First-principles data

We ran HSE06 hybrid DFT on Pr4O4(AsO4)Br (P42/m) (remark: 4f levels left out) and found that its calculated smallest valence-to-conduction band separation at the same k-point is 5.61 eV.

When Mg4NiAu3 (P4/mmm) is calculated with r2SCAN meta-GGA (remark: metallic, and in good metals electrons carry most of the heat), the Pugh ratio (K/G) is 2.60, the longitudinal wave speed cL is 3.90 km s⁻¹, the shear sound velocity is 1.97 km s⁻¹, the average sound velocity is 2.21 km s⁻¹, the Debye temperature θD is 258 K and the minimal lattice thermal conductivity (k_min) is 0.67 W m-1 K-1.